Simulation summary

compound & space group & functional & remark & electron effective mass [m_0] \\
\hline
In$_{4}$AlGaP$_{4}$Sb$_{2}$ & Cm, no. 8 & PBEsol & doubtful: it relaxed to a cell whose proportions differ from the given one's by over 8% & 0.05 \\